DFT results

SrPb$_3$Te$_4$ in Pm$\bar{3}$m was studied in hybrid DFT (HSE06) (remark: doubtful: it includes the strain energy of another functional's geometry), where its ΔH$_{mix}$ relative to SrTe (Fm$\bar{3}$m) and PbTe (Fm$\bar{3}$m) equals 32.83 meV/atom.